hexagonal boron nitride, nitrogen-on-boron antisite defect adjacent to a beryllium substitutional on boron (N_B–Be_B), at the measured lattice, charge +1, atom: B with 3 N at 1.42 to 1.51 Å, 2.5 Å from the defect | r2SCAN ΔSCF (remark: such values missed their lab check, which had only other elements) | B 1s binding energy shift with respect to the pristine bulk 1.85 eV | B 1s initial-state CLS vs. defect-free bulk 1.94 eV | screening contribution to the B 1s binding-energy shift with respect to the pristine crystal -0.09 eV
F-terminated monoclinic HfO2(001) (7.6 bridging F/nm²), B atom (in B2H6; bonded to 3 H, and to O of the surface) of reacted B2H6 (rearranged), adsorbed at a surface density of 0.95 × 10¹⁴ per cm² | HSE06 ΔSCF on r2SCAN+rVV10 geometries (remark: not checked against measurements; one of several forms of this termination; the surface is metastable, as it has a lower form; other products may be lower) | chemical shift ΔEb of the boron 1s binding energy relative to boron bonded to 4 hydrogen atoms and to boron in B2H6 vapour -1.41 eV
clean Cu(100) surface, B atom (bonded to 3 Cl, and to 2 Cu of the surface) of intact adsorbed BCl3, adsorbed at a surface density of 0.99 × 10¹⁴ per cm² | PBEsol ΔSCF on r2SCAN+rVV10 geometries (remark: not checked against measurements) | XPS chemical shift of B 1s vs. B bonded to 3 Cl in BCl3(g) (adsorbate-free surface work function added) -3.77 eV
4H-SiC [P63mc], B on C's site next to B on Si's site, 4H polytype, charge 0, on the C site with 4 Si at 1.89 Å and the Si site with 4 C at 1.89 to 1.90 Å, atom: B with 3 Si at 1.92 Å, part of the defect | r2SCAN ΔSCF (remark: such values missed their lab check, which had only other elements) | B 1s core-level shift with respect to B_Si in the -1 charge state -1.62 eV | B 1s initial-state CLS vs. B_Si (q = -1) -1.10 eV | final-state contribution to the B 1s core-level shift relative to B on the Si site in charge state -1 -0.52 eV
germanium, substitutional antimony impurity adjacent to a substitutional boron impurity (Sb_Ge–B_Ge), at the measured lattice, charge 0, atom: B with 3 Ge at 2.14 Å and 1 Sb at 2.33 Å, part of the defect | r2SCAN ΔSCF (remark: such values missed their lab check, which had only other elements; one k-point can split like atoms by about 0.3 eV) | B 1s core-level shift with respect to B_Ge in the -1 charge state 0.45 eV | B 1s initial-state CLS vs. B_Ge (q = -1) 0.46 eV | final-state contribution to the B 1s core-level shift relative to B on the Ge site in charge state -1 -0.01 eV
indium phosphide, hydrogen in an interstitial position adjacent to a boron substitutional on indium (H_i–B_In), charge +1, atom: B with 3 P at 1.96 Å, part of the defect | PBEsol ΔSCF on r2SCAN geometries (remark: such values missed their lab check, which had only other elements; one k-point can split like atoms by about 0.3 eV; less sure, as charge may have moved towards the hole) | B 1s core-level shift with respect to B_In in the 0 charge state -0.13 eV